First-principles data

Compound  Symmetry  Case  Functional  Remark  Formation energy [eV per atom]  measured
Li2TiN2  No. 164  -  DFT-PBEsol  -  -1.16  -
Pd3C  No. 167  -  r2SCAN+rVV10  doubtful: it includes the strain energy of another functional's geometry  0.14  -
Ti3S4Te2  No. 12  -  rVV10  -  -1.16  -
MgPd5Ag4  No. 123  -  PET-OMat-S (machine-learned potential)  -  -0.20  -
Y2Ag2ZrTiS8  C2/m  -  DFT-PBEsol  -  -1.42  -
CsHg2TlSe4  No. 23  -  DFT-r2SCAN  -  -0.55  -
Bi4Si3O12  No. 220  -  SevenNet-l3i5 (machine-learned potential)  -  -2.02  -
CrAlSe3  No. 36  isolated sheet, layer number N = 1  r2SCAN+rVV10  -  -0.88  -
LaZn3Al  No. 107  -  r2SCAN-L  doubtful: it includes the strain energy of another functional's geometry  -0.42  -
PbBi2Po4  No. 166  isolated sheet, layer number N = 1  SCAN+rVV10  doubtful: it includes the strain energy of another functional's geometry  -0.01  -
CdSnCl6  No. 148  -  DFT-PBEsol  -  -1.01  -
Hf2CrIn  P4/mmm  -  DFT-PBEsol  -  -0.08  -
Mg2C3  No. 12  -  DFT-r2SCAN  -  0.05  Mg2C3 (hexagonal): formation enthalpy 79.5 kJ/mol (298.15 K)
Hg4S2SeTe  Amm2  -  rVV10  doubtful: it includes the strain energy of another functional's geometry  -0.10  -
orthorhombic CsPbCl3  No. 62  -  TM  doubtful: it includes the strain energy of another functional's geometry  -1.64  -
Ti5Pd  No. 123  -  DFT-PBEsol  -  -0.19  -
BaPtTe  No. 194  -  WC  doubtful: it includes the strain energy of another functional's geometry  -1.12  -
Ca3Sn2PbHg3O6Cl6  No. 8  -  WC  doubtful: it includes the strain energy of another functional's geometry  -1.68  -
LiScTiRuO6  No. 4  -  DFT-PBEsol  -  -2.48  -
FrLuS2  No. 194  -  DFT-PBEsol  -  -1.80  -
Ba2Sr2Pd2Au  No. 160  -  MS-PBEl  doubtful: it includes the strain energy of another functional's geometry  -0.45  -
TaMo4S10  No. 8  -  r2SCAN+SOC  doubtful: it includes the strain energy of another functional's geometry  -1.04  -
TaSn  P213  -  SevenNet-0 (machine-learned potential)  -  0.07  -
BaSr4O5  C2/m  -  DFT-r2SCAN  -  -2.92  -
CsRbMgI4  I4mm  -  r2SCAN+rVV10  -  -1.73  -
PbCdSn2S4  C2/m  -  DFT-PBEsol  -  -0.49  -
AsSeCl  No. 12  -  DFT-r2SCAN  doubtful: it includes the strain energy of another functional's geometry  -0.40  -
IrCo2Ag  No. 166  -  DFT-r2SCAN  -  0.18  -
Ba4ZnCuH12  No. 65  -  MACE-MPA-0 (machine-learned potential)  -  -0.41  -
VZn3Pt5  Imm2  -  AM05  doubtful: it includes the strain energy of another functional's geometry  -0.39  -
Ti5SiCN3  Imm2  -  DFT-r2SCAN  -  -1.24  -
Magnéli phase Ti8O15  -  -  DFT-PBEsol  doubtful  -3.10  formation enthalpy -7105 kJ/mol (298 K)